Relaxed structures from a DFT study of Pd at the (11-21)[1-100] symmetric tilt grain boundary in hcp Ru

They can include metastable forms and reference structures, such as a clean host or a free molecule. Learned potentials proposed many of the starting structures, and made any amorphous part.

A periodic cell (PdRu159), relaxed in r2SCAN with the first 28 atoms held:
160
Lattice="9.3673 0 0 -4.6836 8.9433 0 0 0 25.8807" pbc="T T T"
Ru 2.342 2.517 0
Ru 7.025 2.517 0
Ru 0 6.989 0
Ru 4.684 6.989 0
Ru 1.033 0.376 0.723
Ru 5.717 0.376 0.723
Ru -1.309 4.848 0.723
Ru 3.375 4.848 0.723
Ru 0.158 2.822 1.337
Ru 4.842 2.822 1.337
Ru -2.184 7.294 1.337
Ru 2.5 7.294 1.337
Ru 3.35 0.806 1.944
Ru 8.034 0.806 1.944
Ru 1.008 5.278 1.944
Ru 5.692 5.278 1.944
Ru 1.333 0.806 23.937
Ru 6.017 0.806 23.937
Ru -1.008 5.278 23.937
Ru 3.675 5.278 23.937
Ru -0.158 2.822 24.543
Ru 4.526 2.822 24.543
Ru -2.5 7.294 24.543
Ru 2.184 7.294 24.543
Ru 3.65 0.376 25.157
Ru 8.334 0.376 25.157
Ru 1.309 4.848 25.157
Ru 5.992 4.848 25.157
Ru 2.496 3.229 2.605
Ru 7.182 3.228 2.607
Ru 0.155 7.701 2.607
Ru 4.838 7.701 2.606
Ru 0.971 1.204 3.247
Ru 5.654 1.203 3.248
Ru -1.371 5.674 3.247
Ru 3.313 5.674 3.246
Ru 0.188 3.658 3.884
Ru 4.871 3.654 3.883
Ru -2.154 8.13 3.884
Ru 2.531 8.13 3.885
Ru 3.309 1.631 4.537
Ru 7.99 1.629 4.548
Ru 0.965 6.098 4.538
Ru 5.65 6.098 4.536
Ru 2.526 4.072 5.189
Ru 7.21 4.073 5.186
Ru 0.184 8.538 5.188
Ru 4.868 8.543 5.188
Ru 0.968 2.042 5.829
Ru 5.655 2.042 5.831
Ru -1.374 6.512 5.828
Ru 3.311 6.507 5.833
Ru 2.523 0.008 6.469
Ru 7.206 0.005 6.469
Ru 0.181 4.476 6.472
Ru 4.862 4.482 6.465
Ru 3.313 2.444 7.118
Ru 7.993 2.441 7.09
Ru 0.973 6.917 7.103
Ru 5.65 6.921 7.101
Ru 4.866 0.41 7.748
Ru -2.166 4.913 7.73
Ru 2.531 4.89 7.75
Ru 0.185 0.413 7.752
Ru 0.986 2.854 8.395
Ru 5.634 2.852 8.384
Ru -1.38 7.325 8.405
Ru 3.311 7.326 8.398
Ru 0.202 5.337 9.041
Ru 2.533 0.824 9.055
Ru 7.211 0.798 9.061
Ru 4.881 5.297 9.054
Pd -1.361 3.29 9.683
Ru 3.318 3.278 9.696
Ru -3.712 7.753 9.696
Ru 0.977 7.756 9.69
Ru 0.162 1.221 10.346
Ru 4.844 1.249 10.333
Ru 2.498 5.73 10.331
Ru -2.198 5.754 10.342
Ru 1.033 3.681 11.003
Ru 5.677 3.665 11.015
Ru 3.343 8.145 11.003
Ru -1.332 8.152 10.999
Ru 2.498 1.651 11.605
Ru 7.176 1.652 11.62
Ru 0.16 6.138 11.589
Ru 4.84 6.126 11.6
Ru 3.367 4.099 12.205
Ru -3.645 8.568 12.224
Ru 1.037 8.58 12.235
Ru -1.268 4.104 12.256
Ru 0.003 1.942 12.946
Ru -2.355 6.421 12.949
Ru 2.329 6.419 12.95
Ru 4.651 1.952 12.962
Ru 1.306 4.079 13.67
Ru 6.001 4.078 13.665
Ru -1.037 8.551 13.667
Ru 3.657 8.55 13.668
Ru 2.189 1.637 14.279
Ru 6.856 1.622 14.27
Ru -0.162 6.101 14.275
Ru 4.525 6.101 14.273
Ru -1.018 3.65 14.879
Ru 3.679 3.655 14.892
Ru -3.354 8.124 14.888
Ru 1.33 8.119 14.89
Ru -0.163 1.231 15.554
Ru 4.525 1.23 15.552
Ru -2.502 5.702 15.551
Ru 2.183 5.701 15.55
Ru 1.371 3.257 16.19
Ru 6.055 3.252 16.187
Ru -0.972 7.727 16.19
Ru 3.71 7.728 16.19
Ru 2.151 0.805 16.83
Ru 6.837 0.804 16.831
Ru -0.192 5.274 16.826
Ru 4.494 5.279 16.831
Ru -0.969 2.836 17.486
Ru 3.715 2.837 17.48
Ru -3.31 7.307 17.482
Ru 1.372 7.308 17.482
Ru -0.185 0.395 18.131
Ru 4.497 0.394 18.133
Ru -2.527 4.866 18.131
Ru 2.156 4.867 18.132
Ru 1.371 2.429 18.775
Ru 6.054 2.429 18.775
Ru -0.971 6.9 18.775
Ru 3.712 6.901 18.776
Ru -0.182 4.462 19.412
Ru 4.501 4.461 19.411
Ru -2.524 8.933 19.412
Ru 2.159 8.933 19.412
Ru -0.971 2.027 20.048
Ru 3.712 2.027 20.049
Ru -3.313 6.499 20.048
Ru 1.37 6.498 20.048
Ru 2.156 4.058 20.693
Ru 6.839 4.059 20.693
Ru -0.186 8.53 20.693
Ru 4.498 8.53 20.694
Ru 1.374 1.617 21.343
Ru 6.058 1.617 21.343
Ru -0.968 6.089 21.343
Ru 3.716 6.089 21.342
Ru -0.189 3.648 21.995
Ru 4.494 3.648 21.995
Ru -2.531 8.12 21.995
Ru 2.153 8.12 21.995
Ru 3.711 1.197 22.634
Ru 8.395 1.197 22.633
Ru 1.369 5.669 22.633
Ru 6.053 5.668 22.633
Ru 2.185 3.224 23.274
Ru 6.869 3.224 23.274
Ru -0.157 7.696 23.274
Ru 4.527 7.696 23.274

A slab (PdRu159, net moment 4.4 μB), relaxed in r2SCAN with the first 28 atoms held:
160
Lattice="9.3673 0 0 -4.6836 8.9433 0 0 0 37.85" pbc="T T F"
Ru 1.324 0.808 16.659
Ru 6.008 0.808 16.659
Ru -1.018 5.279 16.659
Ru 3.666 5.279 16.659
Ru -0.171 2.824 17.26
Ru 4.512 2.824 17.26
Ru -2.513 7.295 17.26
Ru 2.17 7.295 17.26
Ru 3.639 0.375 17.881
Ru 8.323 0.375 17.881
Ru 1.298 4.847 17.881
Ru 5.981 4.847 17.881
Ru 2.342 2.521 18.608
Ru 7.025 2.521 18.608
Ru 0 6.993 18.608
Ru 4.683 6.993 18.608
Ru 1.017 0.392 19.326
Ru 5.701 0.392 19.326
Ru -1.324 4.863 19.326
Ru 3.359 4.863 19.326
Ru 0.151 2.844 19.934
Ru 4.834 2.844 19.934
Ru -2.191 7.316 19.934
Ru 2.492 7.316 19.934
Ru 3.34 0.829 20.549
Ru 8.024 0.829 20.549
Ru 0.998 5.301 20.549
Ru 5.682 5.301 20.549
Pd 1.376 4.039 6.362
Ru 6.056 4.058 6.492
Ru -0.959 8.518 6.497
Ru 3.715 8.52 6.492
Ru 6.831 1.621 7.042
Ru 2.189 1.586 7.062
Ru -0.212 6.119 7.073
Ru 4.485 6.109 7.06
Ru 3.76 3.674 7.644
Ru -3.307 8.139 7.626
Ru 1.381 8.141 7.61
Ru -1.01 3.683 7.652
Ru -0.181 1.229 8.221
Ru 4.512 1.208 8.235
Ru -2.531 5.704 8.237
Ru 2.166 5.711 8.24
Ru 1.346 3.252 8.912
Ru 6.028 3.264 8.899
Ru -0.992 7.726 8.925
Ru 3.693 7.734 8.923
Ru 2.134 0.816 9.542
Ru 6.825 0.818 9.543
Ru -0.194 5.283 9.554
Ru 4.485 5.292 9.553
Ru -0.974 2.841 10.198
Ru 3.706 2.843 10.2
Ru -3.32 7.312 10.208
Ru 1.368 7.306 10.198
Ru -0.196 0.407 10.842
Ru 4.489 0.402 10.842
Ru -2.541 4.879 10.841
Ru 2.143 4.881 10.834
Ru 1.366 2.442 11.475
Ru 6.047 2.435 11.502
Ru -0.979 6.904 11.5
Ru 3.704 6.904 11.502
Ru 2.147 0.002 12.134
Ru -0.194 4.467 12.131
Ru 4.49 4.464 12.133
Ru 2.148 8.939 12.129
Ru -0.981 2.031 12.767
Ru 3.705 2.031 12.767
Ru -3.323 6.502 12.77
Ru 1.362 6.502 12.767
Ru 2.144 4.059 13.41
Ru 6.831 4.063 13.413
Ru -0.196 8.533 13.413
Ru 4.489 8.537 13.412
Ru 1.363 1.62 14.067
Ru 6.047 1.619 14.062
Ru -0.978 6.091 14.067
Ru 3.705 6.091 14.066
Ru -0.199 3.648 14.714
Ru 4.485 3.651 14.716
Ru -2.541 8.122 14.716
Ru 2.143 8.123 14.716
Ru 3.702 1.198 15.353
Ru 8.384 1.198 15.354
Ru 1.359 5.67 15.354
Ru 6.042 5.67 15.355
Ru 2.178 3.227 15.994
Ru 6.861 3.226 15.995
Ru -0.165 7.698 15.996
Ru 4.519 7.698 15.996
Ru 2.49 3.248 21.212
Ru 7.174 3.247 21.212
Ru 0.148 7.72 21.212
Ru 4.832 7.719 21.213
Ru 5.645 1.221 21.85
Ru -1.38 5.693 21.85
Ru 3.304 5.693 21.85
Ru 0.962 1.221 21.85
Ru 0.177 3.672 22.487
Ru 4.861 3.672 22.487
Ru -2.165 8.143 22.486
Ru 2.519 8.143 22.487
Ru 3.298 1.64 23.141
Ru 7.982 1.64 23.141
Ru 0.956 6.111 23.141
Ru 5.64 6.111 23.141
Ru 2.517 4.081 23.789
Ru 7.201 4.08 23.788
Ru 0.175 8.552 23.789
Ru 4.859 8.552 23.789
Ru 0.957 2.053 24.435
Ru 5.641 2.053 24.435
Ru -1.385 6.524 24.435
Ru 3.299 6.524 24.435
Ru 2.515 0.02 25.076
Ru 7.198 0.02 25.076
Ru 0.173 4.492 25.076
Ru 4.857 4.492 25.076
Ru 3.3 2.455 25.716
Ru 7.984 2.455 25.716
Ru 0.958 6.927 25.716
Ru 5.642 6.927 25.716
Ru 0.176 0.423 26.351
Ru 4.86 0.423 26.351
Ru -2.165 4.894 26.351
Ru 2.518 4.894 26.351
Ru 0.955 2.869 27.009
Ru 5.639 2.869 27.009
Ru -1.387 7.341 27.009
Ru 3.297 7.341 27.009
Ru 2.52 0.831 27.649
Ru 7.203 0.831 27.649
Ru 0.178 5.302 27.649
Ru 4.862 5.302 27.649
Ru -1.389 3.279 28.304
Ru 3.295 3.279 28.304
Ru -3.731 7.751 28.304
Ru 0.953 7.751 28.304
Ru 0.164 1.25 28.926
Ru 4.847 1.25 28.927
Ru -2.178 5.721 28.927
Ru 2.505 5.721 28.927
Ru 0.974 3.681 29.625
Ru 5.657 3.681 29.625
Ru -1.368 8.153 29.625
Ru 3.316 8.153 29.624
Ru 2.541 1.672 30.236
Ru 7.225 1.672 30.236
Ru 0.2 6.144 30.235
Ru 4.883 6.144 30.236
Ru -1.375 4.098 30.796
Ru 3.309 4.098 30.795
Ru -3.717 8.571 30.796
Ru 0.968 8.57 30.795
Ru 0.185 2.038 31.351
Ru 4.869 2.038 31.352
Ru -2.158 6.508 31.351
Ru 2.527 6.51 31.352

A slab (PdRu160, net moment 3.9 μB), relaxed in r2SCAN with the first 28 atoms held:
161
Lattice="9.3673 0 0 -4.6836 8.9433 0 0 0 37.85" pbc="T T F"
Ru 1.324 0.808 16.659
Ru 6.008 0.808 16.659
Ru -1.018 5.279 16.659
Ru 3.666 5.279 16.659
Ru -0.171 2.824 17.26
Ru 4.512 2.824 17.26
Ru -2.513 7.295 17.26
Ru 2.17 7.295 17.26
Ru 3.639 0.375 17.881
Ru 8.323 0.375 17.881
Ru 1.298 4.847 17.881
Ru 5.981 4.847 17.881
Ru 2.342 2.521 18.608
Ru 7.025 2.521 18.608
Ru 0 6.993 18.608
Ru 4.683 6.993 18.608
Ru 1.017 0.392 19.326
Ru 5.701 0.392 19.326
Ru -1.324 4.863 19.326
Ru 3.359 4.863 19.326
Ru 0.151 2.844 19.934
Ru 4.834 2.844 19.934
Ru -2.191 7.316 19.934
Ru 2.492 7.316 19.934
Ru 3.34 0.829 20.549
Ru 8.024 0.829 20.549
Ru 0.998 5.301 20.549
Ru 5.682 5.301 20.549
Pd -0.229 2.022 5.7
Ru 6.043 4.033 6.48
Ru 1.409 4.068 6.47
Ru -0.967 8.524 6.501
Ru 3.69 8.498 6.483
Ru 2.154 1.643 7.034
Ru 6.823 1.613 7.046
Ru -0.175 6.118 7.059
Ru 4.487 6.108 7.051
Ru -0.971 3.698 7.623
Ru 3.722 3.681 7.608
Ru -3.295 8.146 7.611
Ru 1.378 8.149 7.61
Ru -0.186 1.202 8.239
Ru 4.507 1.216 8.235
Ru -2.525 5.687 8.216
Ru 2.172 5.709 8.243
Ru 1.353 3.266 8.909
Ru 6.045 3.251 8.91
Ru -0.995 7.733 8.925
Ru 3.699 7.722 8.93
Ru 2.137 0.82 9.542
Ru -0.203 5.286 9.549
Ru 4.488 5.284 9.548
Ru 6.827 0.812 9.555
Ru -0.973 2.844 10.197
Ru 3.705 2.839 10.198
Ru -3.317 7.309 10.193
Ru 1.364 7.319 10.207
Ru -0.197 0.409 10.84
Ru 4.485 0.405 10.839
Ru -2.539 4.876 10.838
Ru 2.144 4.881 10.838
Ru 1.365 2.436 11.495
Ru 6.046 2.434 11.498
Ru -0.979 6.905 11.501
Ru 3.706 6.906 11.499
Ru -0.193 4.466 12.13
Ru 4.489 4.466 12.13
Ru -2.539 8.94 12.129
Ru 2.149 8.941 12.133
Ru -0.981 2.03 12.768
Ru 3.704 2.03 12.765
Ru -3.322 6.502 12.767
Ru 1.362 6.503 12.767
Ru 2.146 4.062 13.412
Ru 6.829 4.062 13.411
Ru -0.196 8.535 13.413
Ru 4.489 8.531 13.418
Ru 1.363 1.619 14.065
Ru 6.048 1.62 14.065
Ru -0.977 6.091 14.064
Ru 3.705 6.09 14.065
Ru -0.199 3.651 14.715
Ru 4.485 3.651 14.714
Ru -2.541 8.122 14.715
Ru 2.143 8.122 14.716
Ru 3.701 1.198 15.354
Ru 8.384 1.199 15.355
Ru 1.359 5.67 15.354
Ru 6.043 5.67 15.354
Ru 2.178 3.226 15.994
Ru 6.861 3.227 15.995
Ru -0.164 7.698 15.995
Ru 4.518 7.699 15.994
Ru 2.49 3.248 21.213
Ru 7.174 3.247 21.212
Ru 0.148 7.719 21.213
Ru 4.832 7.719 21.212
Ru 5.645 1.221 21.85
Ru -1.38 5.693 21.85
Ru 3.304 5.693 21.85
Ru 0.962 1.221 21.85
Ru 0.177 3.672 22.487
Ru 4.861 3.672 22.487
Ru -2.165 8.143 22.487
Ru 2.519 8.143 22.487
Ru 3.298 1.64 23.141
Ru 7.982 1.64 23.141
Ru 0.956 6.111 23.141
Ru 5.64 6.111 23.141
Ru 2.517 4.081 23.789
Ru 7.201 4.081 23.789
Ru 0.175 8.552 23.789
Ru 4.859 8.552 23.789
Ru 0.957 2.053 24.435
Ru 5.641 2.053 24.435
Ru -1.385 6.524 24.435
Ru 3.299 6.524 24.435
Ru 2.515 0.02 25.076
Ru 7.198 0.02 25.076
Ru 0.173 4.492 25.076
Ru 4.856 4.492 25.076
Ru 3.3 2.455 25.716
Ru 7.984 2.455 25.716
Ru 0.958 6.927 25.716
Ru 5.642 6.927 25.716
Ru 0.176 0.423 26.351
Ru 4.86 0.423 26.351
Ru -2.166 4.894 26.351
Ru 2.518 4.894 26.351
Ru 0.955 2.869 27.009
Ru 5.639 2.869 27.009
Ru -1.387 7.341 27.009
Ru 3.297 7.341 27.009
Ru 2.52 0.831 27.65
Ru 7.203 0.831 27.649
Ru 0.178 5.302 27.65
Ru 4.861 5.302 27.649
Ru -1.389 3.279 28.304
Ru 3.295 3.279 28.304
Ru -3.731 7.751 28.304
Ru 0.953 7.751 28.304
Ru 0.164 1.25 28.926
Ru 4.847 1.25 28.927
Ru -2.178 5.721 28.927
Ru 2.505 5.721 28.927
Ru 0.974 3.681 29.625
Ru 5.657 3.681 29.625
Ru -1.368 8.153 29.625
Ru 3.316 8.153 29.624
Ru 2.541 1.671 30.236
Ru 7.225 1.672 30.236
Ru 0.2 6.144 30.235
Ru 4.883 6.144 30.236
Ru -1.374 4.098 30.796
Ru 3.309 4.098 30.795
Ru -3.717 8.571 30.795
Ru 0.967 8.57 30.795
Ru 0.185 2.038 31.351
Ru 4.869 2.038 31.352
Ru -2.158 6.508 31.352
Ru 2.527 6.51 31.352

A slab (PdRu160, net moment 5.1 μB), relaxed in r2SCAN with the first 28 atoms held:
161
Lattice="9.3673 0 0 -4.6836 8.9433 0 0 0 37.85" pbc="T T F"
Ru 1.324 0.808 16.659
Ru 6.008 0.808 16.659
Ru -1.018 5.279 16.659
Ru 3.666 5.279 16.659
Ru -0.171 2.824 17.26
Ru 4.512 2.824 17.26
Ru -2.513 7.295 17.26
Ru 2.17 7.295 17.26
Ru 3.639 0.375 17.881
Ru 8.323 0.375 17.881
Ru 1.298 4.847 17.881
Ru 5.981 4.847 17.881
Ru 2.342 2.521 18.608
Ru 7.025 2.521 18.608
Ru 0 6.993 18.608
Ru 4.683 6.993 18.608
Ru 1.017 0.392 19.326
Ru 5.701 0.392 19.326
Ru -1.324 4.863 19.326
Ru 3.359 4.863 19.326
Ru 0.151 2.844 19.934
Ru 4.834 2.844 19.934
Ru -2.191 7.316 19.934
Ru 2.492 7.316 19.934
Ru 3.34 0.829 20.549
Ru 8.024 0.829 20.549
Ru 0.998 5.301 20.549
Ru 5.682 5.301 20.549
Ru 1.374 4.048 6.498
Ru 6.056 4.046 6.498
Ru -0.969 8.518 6.498
Ru 3.716 8.52 6.498
Ru 2.156 1.637 7.053
Ru 6.84 1.636 7.053
Ru -0.186 6.108 7.053
Ru 4.497 6.11 7.053
Ru -0.954 3.683 7.613
Ru 3.73 3.682 7.612
Ru -3.296 8.154 7.612
Ru 1.388 8.154 7.613
Ru -0.179 1.22 8.224
Ru 4.505 1.219 8.223
Ru -2.521 5.691 8.223
Ru 2.163 5.691 8.223
Ru 1.352 3.259 8.922
Ru 6.036 3.259 8.922
Ru -0.989 7.731 8.922
Ru 3.694 7.731 8.922
Ru 2.14 0.817 9.546
Ru 6.824 0.817 9.546
Ru -0.202 5.289 9.546
Ru 4.482 5.289 9.546
Ru -0.976 2.84 10.2
Ru 3.708 2.84 10.2
Ru -3.318 7.312 10.2
Ru 1.366 7.312 10.2
Ru -0.197 0.406 10.84
Ru 4.486 0.406 10.841
Ru -2.539 4.878 10.841
Ru 2.144 4.878 10.841
Ru 1.364 2.434 11.5
Ru 6.047 2.434 11.5
Ru -0.978 6.905 11.5
Ru 3.705 6.905 11.5
Ru -0.194 4.467 12.13
Ru 4.49 4.467 12.13
Ru -2.536 8.939 12.13
Ru 2.148 8.939 12.13
Ru -0.981 2.031 12.766
Ru 3.703 2.031 12.766
Ru -3.322 6.503 12.766
Ru 1.361 6.503 12.767
Ru 2.146 4.063 13.412
Ru 6.83 4.063 13.412
Ru -0.196 8.534 13.412
Ru 4.488 8.534 13.412
Ru 1.364 1.619 14.066
Ru 6.048 1.619 14.065
Ru -0.978 6.091 14.066
Ru 3.706 6.091 14.065
Ru -0.199 3.65 14.716
Ru 4.484 3.651 14.715
Ru -2.541 8.122 14.716
Ru 2.142 8.122 14.716
Ru 3.701 1.198 15.354
Ru 8.385 1.198 15.355
Ru 1.359 5.67 15.354
Ru 6.043 5.669 15.355
Ru 2.178 3.227 15.995
Ru 6.862 3.226 15.995
Ru -0.164 7.698 15.995
Ru 4.519 7.698 15.995
Ru 2.491 3.247 21.213
Ru 7.174 3.248 21.213
Ru 0.148 7.719 21.213
Ru 4.832 7.719 21.213
Ru -1.381 5.693 21.85
Ru 0.961 1.221 21.851
Ru 5.646 1.222 21.851
Ru 3.302 5.693 21.85
Ru 0.177 3.672 22.488
Ru 4.861 3.672 22.488
Ru -2.164 8.145 22.488
Ru 2.52 8.144 22.488
Ru 3.299 1.639 23.144
Ru 7.982 1.641 23.141
Ru 0.958 6.111 23.139
Ru 5.641 6.112 23.141
Ru 2.517 4.079 23.787
Ru 7.202 4.08 23.79
Ru 0.174 8.553 23.788
Ru 4.858 8.553 23.79
Ru 5.638 2.049 24.438
Ru 0.958 2.051 24.436
Ru -1.384 6.528 24.432
Ru 3.301 6.52 24.431
Ru 2.516 0.02 25.077
Ru 7.2 0.022 25.073
Ru 0.174 4.493 25.073
Ru 4.859 4.489 25.076
Ru 3.299 2.455 25.719
Ru 7.985 2.452 25.715
Ru 0.959 6.935 25.711
Ru 5.639 6.928 25.718
Ru -2.168 4.893 26.347
Ru 0.175 0.427 26.356
Ru 4.861 0.433 26.379
Ru 2.519 4.89 26.353
Ru 0.954 2.876 27.015
Ru 5.638 2.871 27.021
Ru -1.386 7.34 27.01
Ru 3.303 7.331 26.987
Ru 7.203 0.833 27.645
Ru 0.176 5.313 27.642
Ru 2.517 0.83 27.656
Ru 4.862 5.296 27.659
Ru -1.385 3.285 28.29
Ru 3.306 3.267 28.3
Ru -3.729 7.75 28.305
Ru 0.949 7.742 28.3
Ru -2.18 5.725 28.921
Ru 2.503 5.711 28.916
Ru 4.848 1.233 28.956
Ru 0.166 1.262 28.969
Ru 0.967 3.711 29.595
Ru 5.665 3.697 29.606
Ru 3.32 8.137 29.597
Ru -1.369 8.154 29.603
Ru 2.476 1.671 30.206
Ru 7.221 1.657 30.22
Ru 0.184 6.137 30.234
Ru 4.871 6.104 30.242
Ru -1.374 4.111 30.78
Ru 3.266 4.118 30.792
Ru -3.782 8.548 30.836
Ru 1.006 8.501 30.806
Ru -2.167 6.526 31.347
Ru 0.192 2.034 31.415
Ru 2.538 6.511 31.373
Pd 4.865 2.016 31.512
Ru 7.969 0.026 32.002

A slab (PdRu160, net moment 0.4 μB), relaxed in r2SCAN with the first 28 atoms held:
161
Lattice="9.3673 0 0 -4.6836 8.9433 0 0 0 37.85" pbc="T T F"
Ru 1.324 0.808 16.659
Ru 6.008 0.808 16.659
Ru -1.018 5.279 16.659
Ru 3.666 5.279 16.659
Ru -0.171 2.824 17.26
Ru 4.512 2.824 17.26
Ru -2.513 7.295 17.26
Ru 2.17 7.295 17.26
Ru 3.639 0.375 17.881
Ru 8.323 0.375 17.881
Ru 1.298 4.847 17.881
Ru 5.981 4.847 17.881
Ru 2.342 2.521 18.608
Ru 7.025 2.521 18.608
Ru 0 6.993 18.608
Ru 4.683 6.993 18.608
Ru 1.017 0.392 19.326
Ru 5.701 0.392 19.326
Ru -1.324 4.863 19.326
Ru 3.359 4.863 19.326
Ru 0.151 2.844 19.934
Ru 4.834 2.844 19.934
Ru -2.191 7.316 19.934
Ru 2.492 7.316 19.934
Ru 3.34 0.829 20.549
Ru 8.024 0.829 20.549
Ru 0.998 5.301 20.549
Ru 5.682 5.301 20.549
Pd -0.225 2.023 5.7
Ru 6.043 4.032 6.478
Ru 1.41 4.069 6.465
Ru -0.969 8.523 6.494
Ru 3.692 8.5 6.482
Ru 2.153 1.642 7.038
Ru 6.824 1.612 7.046
Ru -0.173 6.113 7.061
Ru 4.487 6.109 7.052
Ru -0.973 3.698 7.624
Ru 3.726 3.677 7.607
Ru -3.299 8.147 7.615
Ru 1.385 8.145 7.613
Ru -0.186 1.202 8.24
Ru 4.509 1.217 8.233
Ru -2.526 5.687 8.214
Ru 2.176 5.707 8.243
Ru 1.351 3.265 8.911
Ru 6.045 3.251 8.909
Ru -0.997 7.733 8.923
Ru 3.698 7.723 8.93
Ru 2.137 0.819 9.543
Ru 4.487 5.285 9.548
Ru 6.827 0.813 9.555
Ru -0.204 5.287 9.55
Ru -0.973 2.844 10.198
Ru 3.706 2.838 10.197
Ru -3.318 7.309 10.193
Ru 1.364 7.319 10.206
Ru -0.197 0.409 10.84
Ru 4.485 0.404 10.838
Ru -2.539 4.876 10.839
Ru 2.145 4.88 10.838
Ru 1.365 2.436 11.495
Ru 6.046 2.434 11.498
Ru -0.979 6.905 11.5
Ru 3.706 6.906 11.499
Ru -0.193 4.467 12.13
Ru 4.489 4.466 12.13
Ru -2.539 8.94 12.129
Ru 2.149 8.941 12.133
Ru -0.981 2.03 12.768
Ru 3.704 2.03 12.765
Ru -3.322 6.502 12.767
Ru 1.362 6.503 12.767
Ru 2.146 4.062 13.412
Ru 6.829 4.063 13.411
Ru -0.196 8.535 13.413
Ru 4.489 8.531 13.418
Ru 1.363 1.619 14.066
Ru 6.047 1.62 14.065
Ru -0.977 6.091 14.064
Ru 3.706 6.09 14.065
Ru -0.199 3.651 14.715
Ru 4.485 3.651 14.715
Ru -2.541 8.122 14.715
Ru 2.143 8.122 14.716
Ru 3.701 1.198 15.354
Ru 8.384 1.199 15.355
Ru 1.359 5.67 15.354
Ru 6.043 5.67 15.354
Ru 2.178 3.226 15.994
Ru 6.861 3.227 15.995
Ru -0.165 7.698 15.995
Ru 4.519 7.699 15.994
Ru 2.49 3.248 21.213
Ru 7.174 3.248 21.212
Ru 0.148 7.719 21.213
Ru 4.832 7.719 21.212
Ru 5.645 1.221 21.85
Ru -1.38 5.693 21.85
Ru 3.304 5.693 21.85
Ru 0.961 1.221 21.85
Ru 0.177 3.672 22.487
Ru 4.861 3.672 22.487
Ru -2.165 8.143 22.487
Ru 2.519 8.143 22.487
Ru 3.299 1.64 23.141
Ru 7.982 1.64 23.141
Ru 0.957 6.111 23.141
Ru 5.64 6.111 23.141
Ru 2.517 4.081 23.789
Ru 7.201 4.081 23.789
Ru 0.176 8.552 23.789
Ru 4.859 8.552 23.789
Ru 0.957 2.053 24.435
Ru 5.641 2.053 24.435
Ru -1.384 6.524 24.435
Ru 3.299 6.524 24.435
Ru 2.515 0.02 25.076
Ru 7.198 0.02 25.076
Ru 0.173 4.492 25.076
Ru 4.857 4.492 25.076
Ru 3.3 2.455 25.716
Ru 7.984 2.455 25.716
Ru 0.958 6.927 25.716
Ru 5.642 6.927 25.716
Ru 0.177 0.423 26.352
Ru 4.86 0.423 26.352
Ru -2.165 4.895 26.352
Ru 2.518 4.895 26.352
Ru 0.956 2.869 27.009
Ru 5.64 2.869 27.009
Ru -1.386 7.34 27.009
Ru 3.298 7.34 27.009
Ru 2.519 0.83 27.65
Ru 7.203 0.83 27.65
Ru 0.178 5.302 27.65
Ru 4.861 5.302 27.65
Ru -1.39 3.279 28.303
Ru 3.294 3.28 28.303
Ru -3.732 7.751 28.303
Ru 0.952 7.751 28.303
Ru 0.163 1.25 28.927
Ru 4.846 1.25 28.927
Ru -2.179 5.722 28.927
Ru 2.504 5.722 28.927
Ru 0.976 3.681 29.625
Ru 5.66 3.681 29.625
Ru -1.366 8.153 29.626
Ru 3.318 8.153 29.625
Ru 2.542 1.669 30.234
Ru 7.225 1.669 30.234
Ru 0.2 6.141 30.234
Ru 4.883 6.141 30.234
Ru -1.375 4.093 30.792
Ru 3.309 4.093 30.792
Ru -3.717 8.565 30.792
Ru 0.967 8.565 30.792
Ru 0.184 2.039 31.358
Ru 4.867 2.039 31.358
Ru -2.159 6.51 31.358
Ru 2.525 6.51 31.358
